DFT results

[rev-vdW-DF2 on r2SCAN+rVV10 geometries] a-HfO2, reaction Hf-O + H2O → Hf-OH + H-O of one molecule with one Hf-O bond, one typical reaction site, bond length 2.21 Å, first shell of the attacked Hf: 6 O, of the leaving O: 4 Hf at 92°, 97° and 121° to the bond (remark: barely checked against measurements; a learned potential made the glass; other bonds change too; probably about 0.2 eV too low, to judge by coupled cluster on molecules; the search is unsure in glasses with a metal): barrier height ΔE‡ relative to the infinitely separated molecule and glass = 1.47 eV, Ea (from the molecule's lowest state next to the bond) = 0.49 eV
[ωB97M-V//ωB97X-D3(BJ)] gaseous GaFI⁺, cation of: fluoroiodogallium: ground-state spin multiplicity (2S + 1) = 1
[rev-vdW-DF2] hydrogen diffusion from below toward the Cu(100) surface, absorbed H (up to 2.15 Å deep) to adsorbed, each in its lowest-energy site, 1.7 atoms/nm²: overall barrier height excluding zero-point energy = 0.30 eV, ΔE_ZPE (transition state minus initial state) = 0.02 eV, kinetic prefactor (300 °C) = 7.4e+12 s⁻¹
[HSE06 on r2SCAN geometries] amorphous In-Ga-Zn-O (In:Ga:Zn = 1:1:2), O atom (bonded to 3 In and 1 Zn; 3.81 Å from the defect) at an O vacancy holding one H (charge +1; as H on metal; the missing O was bonded to 1 In, 1 Ga and 1 Zn; nearest metals Ga at 1.6 Å, In at 2.1 Å, Zn at 2.4 Å, Zn at 3.2 Å and Zn at 3.3 Å) (remark: such values missed their lab check; a learned potential made the glass): ¹⁷O C_Q = 2.95 MHz
[r2SCAN + one-dimensional multiphonon theory with HSE06 coupling] GaInO4Zn (P2/m, monoclinic), hydrogen–oxygen complex (H_i–O_i), cation-ordered structure, total magnetic moment 1 μB for q = +2 and 0 μB for q = +1, metastable configuration at q = +1 (remark: the pair isn't bound at some charges; one vibration describes it poorly; one charge would lose its carrier to a band; other routes probably dominate; such values missed their lab check badly, and real capture can be far faster): σn (direct multiphonon, 300 K, q = +2) = 2.1e-21 cm²
[RPBE at r2SCAN's lattice] baddeleyite (O2Zr), hydrogen–hydrogen complex (H_i–H_i), charge 0, C1 symmetry, local vibrational mode: the 2nd highest of 4, a rattling of H2 mixed with its rotation, which is far from harmonic: harmonic vibrational frequency = 1186 cm⁻¹
[scalar-relativistic LDA] isolated neutral Xe–Lu diatomic system, ΔE = E_pair − ΣE_atom, lowest electronic state identified (remark: not checked against measurements): interatomic potential at 0.9 Å = 457.5 eV, interatomic potential at 1 Å = 295.9 eV, interatomic potential at 1.1 Å = 196.3 eV, interatomic potential at 1.2 Å = 132.0 eV, interatomic potential at 1.3 Å = 90.83 eV, interatomic potential at 1.4 Å = 63.02 eV
[optB88-vdW//r2SCAN+rVV10] clean tungsten (110) surface, reaction Ru(tmm)(CO)3 → Ru(tmm)(CO)2* + CO* (Ru(tmm)(CO)3 = tricarbonyl(trimethylenemethane)ruthenium) at a full inhibitor layer of butanethiol (bound by BuSH → C4H9* + S* + ½ H2; 2.7 per nm²), less one molecule per cell,, 1.48 nm² of surface per supercell (remark: not checked against measurements; the inhibitors move aside, over an unknown barrier): ΔE, separated reactants → adsorbed products = -3.33 eV